First-principles data

crystal & space group & system & functional & bulk modulus B0 [GPa] & experiment \\
\hline
rhombohedral magnesium metagermanate & R3 & ordered, space group R3, 88% unlike pairs & rigid-ion Morse (force field) & 217 & MgGeO3 (ilmenite, R-3): bulk modulus = 187 GPa (powder, isothermal, K' assumed 4, cubic anvil press XRD) \\